{"compound": "VMo3O6", "space_group": "R3", "method": "r2SCAN+U", "largest atomic moment [μB]": 1.71, "magnetisation [T]": 0.10, "lead of parallel spins over the best other order [meV per magnetic atom]": -163}
{"compound": "Sr4NiTaO8", "space_group": "Cmcm", "method": "r2SCAN+U", "remark": "the magnetic order is undecided", "largest atomic moment [μB]": 1.10, "magnetisation [T]": 0.06, "lead of parallel spins over the best other order [meV per magnetic atom]": 0.0}
{"compound": "KNiMnOF5", "space_group": "Imm2", "method": "r2SCAN+U", "largest atomic moment [μB]": 2.30, "magnetisation [T]": 0.50, "lead of parallel spins over the best other order [meV per magnetic atom]": 18}
{"compound": "Sr2NbMoO6", "space_group": "P4/mbm", "method": "r2SCAN+rVV10", "largest atomic moment [μB]": 1.01, "magnetisation [T]": 0.00, "size of the spin polarisation at Fermi level [%]": 0.0, "lead of parallel spins over the best other order [meV per magnetic atom]": -251}
{"compound": "Cs2V2HF5", "space_group": "Amm2", "method": "r2SCAN+U", "largest atomic moment [μB]": 1.98, "magnetisation [T]": 0.00, "lead of parallel spins over the best other order [meV per magnetic atom]": -156}
{"compound": "Gd2ZnSb4", "space_group": "I-4m2", "method": "r²SCAN", "largest atomic moment [μB]": 7.08, "magnetisation [T]": 0.00, "size of the spin polarisation at Fermi level [%]": 0.0, "lead of parallel spins over the best other order [meV per magnetic atom]": -4}
{"compound": "KCo2F6", "space_group": "P42/mmc", "method": "r2SCAN+U", "largest atomic moment [μB]": 3.11, "magnetisation [T]": 0.09, "lead of parallel spins over the best other order [meV per magnetic atom]": -110}
{"compound": "GdMg3N3", "space_group": "P63/mmc", "method": "r²SCAN", "largest atomic moment [μB]": 6.91, "magnetisation [T]": 0.87, "lead of parallel spins over the best other order [meV per magnetic atom]": 0.0}